Computed values

Calculations on tin-doped Hf₀.₅Zr₀.₅O₂, antipolar orthorhombic phase (Pbca), dopant concentration 37.5% of cation sites (fully relaxed, single Sn₁₂Hf₁₀Zr₁₀O₆₄ SQS) with r2SCAN+rVV10 yield a V per cation of 33.02 Å^3.
With r2SCAN+rVV10, we obtain for layered hexagonal (held flat) Ga0.75Sc0.25N with La on 4.17% of the cation sites (stress-free, one quasi-random Ga34Sc12La2N48 cell) a V per cation of 23.91 Å^3 and a unit-cell c/a ratio of 1.344.
With r2SCAN+rVV10, we obtain for aluminum and niobium co-doped HfO₂, antipolar orthorhombic phase (Pbca), at 3.12% and 3.12% of cation sites, respectively (fully relaxed, single Hf₃₀AlNbO₆₄ SQS) a V per cation of 32.60 Å^3.
Calculations on polar orthorhombic (Pca21) Hf0.5Zr0.5O2 with Gd on 6.25% of the cation sites and compensating vacancies on 1.56% of the O sites ((111) film at -3% biaxial strain, one quasi-random Hf15Zr15Gd2O63 cell) with r2SCAN+rVV10 yield a V per cation of 32.88 Å^3, a mean anion polar displacement (fluorite reference) of 0.279 Å and a mean in-plane stress (tensile positive) of -12.4 GPa.
With r2SCAN+rVV10, we obtain for tin-doped HfO₂, antipolar orthorhombic phase (Pbca), dopant concentration 37.5% of cation sites (fully relaxed, single Hf₂₀Sn₁₂O₆₄ SQS) a V per cation of 32.78 Å^3.
With r2SCAN+rVV10, we obtain for polar o-HfO₂ with 6.25% of the cations replaced by Er and 1.56% of the O sites left vacant as compensation ((111)-oriented film at -2% biaxial strain, single Hf₃₀Er₂O₆₃ special quasirandom structure) a V per cation of 32.72 Å^3, a mean anion polar displacement (fluorite reference) of 0.282 Å and a mean in-plane stress (tensile positive) of -8.3 GPa.
With r2SCAN+rVV10, we obtain for non-polar orthorhombic (Pbcn) Hf0.5Zr0.5O2 with Ga on 12.5% of the cation sites and Nb on 12.5% of the cation sites (stress-free, one quasi-random Hf12Zr12Ga4Nb4O64 cell) a V per cation of 35.35 Å^3.
Calculations on rock salt Al0.67Sc0.33N with Hf on 12.5% of the cation sites and compensating vacancies on 4.17% of the cation sites (stress-free, one quasi-random Al24Sc16Hf6N48 cell) with r2SCAN+rVV10 yield a V per cation of 19.80 Å^3.
Calculations on ytterbium-doped o-HfO₂ (Pbcn), dopant content 6.25% of cation sites, compensating oxygen-vacancy content 1.56% of oxygen sites (fully relaxed, single Hf₃₀Yb₂O₆₃ SQS) with r2SCAN+rVV10 yield a V per cation of 36.16 Å^3.
With r2SCAN+rVV10, we obtain for wurtzite AlN with Ga on 16.7% of the cation sites and Gd on 16.7% of the cation sites (stress-free, one quasi-random Al32Ga8Gd8N48 cell) a V per cation of 23.36 Å^3, a unit-cell c/a ratio of 1.587 and a u_avg (wurtzite internal parameter) of 0.3844.
Calculations on tetragonal (P42/nmc) ZrO2 with La on 6.25% of the cation sites and Ta on 6.25% of the cation sites (clamped to the polar phase's (001) plane at 0% biaxial strain, in its own lowest orientation, one quasi-random Zr28La2Ta2O64 cell) with r2SCAN+rVV10 yield a V per cation of 34.47 Å^3 and a mean in-plane stress (tensile positive) of 0.2 GPa.
Calculations on Ti-substituted Pca2₁ Hf₀.₅Zr₀.₅O₂, 6.25% of cation sites (biaxially strained (-3%) (001) film, single Hf₁₅Zr₁₅Ti₂O₆₄ SQS, coherent polarization reversal, O-crossing path through Pbcm (cation planes traversed)) with r2SCAN+rVV10 yield a volume per cation at the transition state of 31.83 Å^3 and a computed energy gap (at the transition state) of 3.49 eV.
Calculations on cubic rocksalt (B1) AlN with zinc and silicon substituting 12.5% and 12.5% of the cations, respectively (fully relaxed, single Al₃₆Zn₆Si₆N₄₈ SQS) with r2SCAN+rVV10 yield a V per cation of 16.62 Å^3.
Calculations on polar orthorhombic (Pca21) ZrO2 with La on 6.25% of the cation sites, compensating vacancies on 1.56% of the O sites and uncompensated vacancies on 1.56% of the O sites (stress-free, one quasi-random Zr30La2O62 cell, uniform polarization reversal with the polar and spacer layers swapping roles) with r2SCAN+rVV10 yield a volume per cation at the transition state of 34.57 Å^3 and a computed energy gap (at the transition state) of 0.88 eV.
With r2SCAN+rVV10, we obtain for boron-doped wurtzite GaN (16.7% of cation sites) (cell relaxed to zero stress, single Ga₄₀B₈N₄₈ SQS, all units switched together via the layered hexagonal phase) a volume per cation at the transition state of 21.74 Å^3, a ratio of lattice constants c/a at the transition state of 1.650 and a computed energy gap (at the transition state) of 1.98 eV.
Calculations on the polar o-phase of HfO₂ (Pca2₁) ((111) film, equibiaxial strain +2% (tensile positive)) with r2SCAN+rVV10 yield a V per cation of 33.88 Å^3, a mean anion polar displacement (fluorite reference) of 0.267 Å and a mean in-plane stress (tensile positive) of 7.1 GPa.